Computed values

a C vacancy with added H near the interface of nitrided SiO2 on the polar faces of 4H-SiC (3.8 Å into the 4H-SiC from interface 1, the Si face, (0001), of 4H-SiC against nitrided SiO2) was studied in HISS (remark: one site in one model; not checked against measurements), where its hydrogen binding energy (positive when bound, relative to the free atom) for a charge-conserving reaction at q = +2 equals 1.82 eV, its hydrogen binding energy (positive when bound, relative to the free atom) for a charge-conserving reaction at q = +1 equals 2.60 eV, its hydrogen binding energy (positive when bound, relative to the free atom) for a charge-conserving reaction at q = 0 equals 2.35 eV, its binding energy with respect to free atomic hydrogen (positive when bound) for E_F at the valence band edge of 4H-SiC equals 2.88 eV and its binding energy with respect to free atomic hydrogen for a mid-gap Fermi level in 4H-SiC (positive means favourable) equals 2.60 eV.